r2SCAN predicts that an ordered alloy with titanium at a site fraction x = 1/16 on the silicon sublattice of Si in #227 (electrically neutral F-43m cell of Si15Ti, tensile test along [111], fully relaxed apart from the imposed strain) (remark: on a k-mesh that may miss the band edges) has a calculated band gap (from the highest filled to the lowest empty level, so zero if the guest adds carriers, at 12.5% tensile strain) of 0.29 eV, a calculated band gap (from the highest filled to the lowest empty level, so zero if the guest adds carriers, at 15% tensile strain) of 0.15 eV, a calculated band gap (from the highest filled to the lowest empty level, so zero if the guest adds carriers, at 17.5% tensile strain) of 0.00 eV, a calculated band gap (from the highest filled to the lowest empty level, so zero if the guest adds carriers, at 18.4% tensile strain) of 0.00 eV, a calculated band gap (from the highest filled to the lowest empty level, so zero if the guest adds carriers, at 20% tensile strain) of 0.00 eV and a calculated band gap (from the highest filled to the lowest empty level, so zero if the guest adds carriers, at 22.5% tensile strain) of 0.00 eV.